DFT results

Formula  System  Theory  Remark  ¹⁷O A-tensor eigenvalue of smallest magnitude [MHz]  Oxygen-17 hyperfine interaction tensor eigenvalue with the middle absolute value [MHz]  ¹⁷O A-tensor eigenvalue of largest magnitude [MHz]  Core-polarization contribution to the ¹⁷O isotropic hyperfine coupling constant [MHz]
monoclinic zirconium(IV) oxide  F–N complex (F_O–N_O), charge +1, spin 1/2, on the O site with 3 Zr at a mean 2.09 Å and the O site with 3 Zr at a mean 2.09 Å, about C1 symmetry, nucleus: O with 3 Zr at 2.05 to 2.19 Å, 2.8 Å from the atom with the most spin  HSE06 hybrid DFT  this charge is never the stable one  -4.31  -4.60  -19.9  4.13